Simulation summary

LAK on r2SCAN geometries predicts that an O atom (bonded to 2 In and 1 Ga; 3.71 Å from the defect) at interstitial H (charge +1; as a hydroxyl; nearest metals In at 2.5 Å, In at 2.7 Å, Ga at 2.7 Å, In at 2.7 Å and In at 2.9 Å) in In-Ga-O in the amorphous phase (In:Ga at. ratio 2:1) (remark: such values missed their lab check; a learned potential made the glass) has a quadrupole coupling C_Q of ¹⁷O of 4.28 MHz.